DFT results

Crystal  Space group  Case  Theory  Remark  Axial ⁹¹Zr hyperfine coupling b (A∥ = a + 2b) [MHz]
ZrSiO4  I41/amd  Al incorporated on the Si sublattice paired with an O-site vacancy, charge 0, spin 1/2, about Cs symmetry, nucleus: Zr with 7 O at 2.07 to 2.25 Å, 3.69 Å from the atom with the most spin  PBEsol on HSE06 geometries  the isotropic part lacks core polarization  -10.1
monoclinic ZrO2  P21/c  Nb on Zr's site next to a vacancy of O, charge 0, spin 1/2, on the O site with 4 Zr at a mean 2.21 Å, about C1 symmetry, nucleus: Zr with 7 O at 2.05 to 2.27 Å, 3.57 Å from the atom with the most spin  HSE06  hardly checked against measurements for such a metal; the isotropic part lacks core polarization  -0.41
monoclinic HfO2  P21/c  Zr on Hf's site next to a vacancy of O, charge -1, spin 1/2, on the O site with 4 Hf at a mean 2.20 Å, about C1 symmetry, nucleus: Zr with 6 O at 2.12 to 2.28 Å, part of the defect and with the most spin  PBEsol on HSE06 geometries  hardly checked against measurements for such a metal; the orbital term is left out, and may be large; the isotropic part lacks core polarization  -10.4
ZrHfO4  Pc  F incorporated on the O sublattice paired with Ga incorporated on the Hf sublattice, polar orthorhombic phase, Hf and Zr in alternate (001) planes, charge -1, spin 1/2, on the O site with 2 Hf and 1 Zr at a mean 2.11 Å, about C1 symmetry, nucleus: Zr with 7 O at 2.01 to 2.30 Å, 3.45 Å from the atom with the most spin  r2SCAN on HSE06 geometries  this charge is never the stable one; the isotropic part lacks core polarization; in a test radical the isotropic part was over 25% off the all-electron value  -0.80
AlN  -  Ge incorporated on the Al sublattice paired with Zr incorporated on the Al sublattice, charge -1, spin 1/2, about Cs symmetry, nucleus: Zr with 4 N at 2.01 to 2.28 Å and 1 Ge at 2.60 Å, part of the defect and with the most spin  PBEsol on HSE06 geometries  hardly checked against measurements for such a metal; the orbital term is left out, and may be large; the isotropic part lacks core polarization  13.2
alpha-quartz SiO2  P3221  Zr on Si's site next to interstitial K, charge 0, spin 1/2, about C1 symmetry, nucleus: Zr with 4 O at 1.98 to 2.03 Å, part of the defect and with the most spin  PBEsol on HSE06 geometries  hardly checked against measurements for such a metal; this charge is never the stable one; the orbital term is left out, and may be large; the isotropic part lacks core polarization  -9.05
corundum (Al2O3)  -  F incorporated on the O sublattice paired with Zr incorporated on the Al sublattice, charge +1, spin 1/2, about C1 symmetry, nucleus: Zr with 5 O at 1.99 to 2.16 Å and 1 F at 2.12 Å, part of the defect and with the most spin  DD-PBE0 on HSE06 geometries  hardly checked against measurements for such a metal; the orbital term is left out, and may be large; the isotropic part lacks core polarization  25.4